DFT results

Rb2AgCl3 (Pnma) by r2SCAN+rVV10 → hole self-trapping energy 0.56 eV, depth of the self-trapped hole's level 1.40 eV
scheelite-type PbWO4 (I41/a) by r2SCAN → hole self-trapping energy 0.21 eV, depth of the self-trapped hole's level 1.23 eV
B1 cesium chloride by r2SCAN+rVV10 → hole self-trapping energy 0.97 eV, depth of the self-trapped hole's level 3.14 eV
delafossite YCuO2 (R-3m) by r2SCAN → hole self-trapping energy 0.17 eV
RbTlO2 (R-3m) by r2SCAN → hole self-trapping energy 0.21 eV, depth of the self-trapped hole's level 0.63 eV
ordered Ga₀.₅Al₁.₅O₃ (R3) by r2SCAN+rVV10 → hole self-trapping energy 0.80 eV, depth of the self-trapped hole's level 2.30 eV
Mg₂AlO₂(BO₃) (Pbam) by r2SCAN → hole self-trapping energy 0.94 eV, depth of the self-trapped hole's level 2.55 eV
CsLiCl2 (P4/nmm) by r2SCAN+rVV10 → hole self-trapping energy 1.20 eV, depth of the self-trapped hole's level 3.24 eV
SrTaSbO₆ (P312) by r2SCAN → hole self-trapping energy 0.87 eV, depth of the self-trapped hole's level 2.51 eV
Sr2TiGeO6 (Fm-3m) by r2SCAN+rVV10 → hole self-trapping energy 0.18 eV, depth of the self-trapped hole's level 1.19 eV
cubic perovskite RbPaO₃ by r2SCAN (remark: no self-trapped carrier was found) → hole self-trapping energy 0.00 eV
Sr₄Ti₃GeO₁₂ (Im3̄m) by r2SCAN → hole self-trapping energy 0.28 eV, depth of the self-trapped hole's level 1.19 eV